Simulation summary

Task: estimate the r2SCAN+rVV10 result for the (0001) surface of LaTa3W3MoS14 (space group P-6).
Answer: VBM depth below vacuum 3.2 eV

Q: What does r2SCAN+rVV10 give for the (100) surface plane of AgC2O2 (space group P21/c, monoclinic)?
A: The VBM depth below vacuum is 5.6 eV.

Q: What does r2SCAN+U give for the (110) surface plane of CoTiTaO6 (space group P42nm, tetragonal) (NSP calculation)?
A: The VBM depth below vacuum is 7.5 eV.

Q: What does r2SCAN+rVV10 give for the (110) surface plane of Sn2GeO6 (space group P42/mnm, tetragonal)?
A: The VBM depth below vacuum is 7.8 eV.

Q: What does r²SCAN give for the (010) surface plane of PbLa2ZrO7 (space group Imma, orthorhombic)?
A: The VBM depth below vacuum is 5.8 eV.

Q: What does r²SCAN give for the (010) surface plane of calcium tungstate (space group P2/c, monoclinic)?
A: The VBM depth below vacuum is 7.7 eV.

Q: What does r²SCAN give for the (001) surface of BaLa2O4 (space group Pnma)?
A: The VBM depth below vacuum is 4.5 eV.

Task: estimate the r²SCAN result for the (100) surface plane of Li6Sn8SbBr24 (space group C2/c, monoclinic).
Answer: VBM depth below vacuum 5.6 eV

Q: What does r2SCAN+rVV10 give for the (001) surface plane of CsPa3O2N4 (space group P4/mmm, tetragonal)?
A: The VBM depth below vacuum is 2.8 eV.

Q: What does r²SCAN give for the (100) surface plane of Sr6Zr3O10S2 (space group P21/c, monoclinic)?
A: The VBM depth below vacuum is 5.2 eV.

Q: What does r²SCAN give for the (11-1) surface plane of K4Cu2Te2S (space group C2/c, monoclinic)?
A: The VBM depth below vacuum is 3.5 eV.

Q: What does r²SCAN give for the (100) surface plane of MgThO3 (space group Pnma, orthorhombic)?
A: The VBM depth below vacuum is 5.7 eV.

Task: estimate the GGA-PBEsol result for the (11-20) surface of CuBe3AlO5 (space group R3m).
Answer: VBM depth below vacuum 4.6 eV

Q: What does r2SCAN+rVV10 give for the (11-23) surface plane of LaMg3Sb3 (space group R-3, rhombohedral)?
A: The VBM depth below vacuum is 4.3 eV.

Task: estimate the r2SCAN+rVV10 result for the (01-12) surface plane of Mg3Se2S (space group P-3m1, trigonal).
Answer: VBM depth below vacuum 5.4 eV

Q: What does r2SCAN+rVV10 give for the (010) surface plane of Tl(OH)F2·H2O (space group Cm, monoclinic)?
A: The VBM depth below vacuum is 7.6 eV.